DFT results

According to GGA-PBEsol, GeSb3 (R-3m) has a highest zone-centre vibration of the computed cell of 148.9 cm⁻¹. At the r²SCAN level, the (0001) surface of Ru4Rh (P-3m1) (21.3 Å film) shows a calculated band gap of 0.00 eV. At the GGA-PBEsol level, a neutral As vacancy (site 2 of 2) in In5N2As2Sb (Cm) (periodic cell with 30 atoms) shows a density of states within about 0.4 eV of the Fermi level of 0.152 states/eV per atom. At the r²SCAN level, a thin film exposing the (111) face of molybdenum dioxide (MoO2) (around 8 angstroms thick, outermost oxygen swapped out for selenium) shows a magnetic moment of 0.21 μB per atom. According to optPBE-vdW, Cu5CoTi6 (010) (Cmm2) (12.9 Å thin film) has a work function of 4.38 eV. At the HISS level, RhCo3Mg2Ca4 (C2) shows a magnetic moment of 0.56 μB per atom. According to GGA-PBEsol, a neutral Rh-on-Mn antisite in Hf2MnRh (P4/mmm) (32-atom cell, from the pure elements) has a formation energy of -0.82 eV. According to EAM (force field), the (100) surface of AgCu2Al (Pmmn) (12.9 Å film) has a surface energy of 1.23 J/m². According to r²SCAN, a neutral Mo vacancy (8-fold site) in IrMo3Ta4 (Pmmm) (32-atom cell, chemical potentials of the pure elements) has a formation energy of 3.40 eV. At the r²SCAN+rVV10 level, ε-FeSi-type nickel monosilicide (001) (4.5 Å thin film) (remark: doubtful: it includes the strain energy of another functional's geometry) shows a surface energy of 1.29 J/m². According to r²SCAN, Ag at the Ta position in nickel tantalate (NiTa2O6) (P42/mnm) (substitution level 1/8) has a net spin moment of the cell of 7.999 μB and a largest spin moment on one atom of 1.731 μB. According to rVV10, SnTaZrSe6 (Cm) has a density of states within about 0.2 eV of the Fermi level of 0.304 states/eV per atom. At the HSE level, a thin film exposing the (010) face of RuTa (around 10 angstroms thick, outermost ruthenium swapped out for nickel) shows a work function of 5.02 eV. According to GGA-PBEsol, the (100) surface plane of silver antimony sulfide (AgSbS2) (P4mm) (5.5 Å thin film) has an ionization energy of 5.12 eV. According to PET-MAD-S 1.6 (machine-learned potential), Ir6TiHf3Sc4 (Cm) has a bulk modulus of 148 GPa. At the BEEF-vdW level, a neutral F vacancy in MnCaF6 (P312) (periodic cell with 24 atoms) shows a calculated widest gap near the Fermi level of 0.876 eV and a calculated gap between filled and empty levels of 0.876 eV.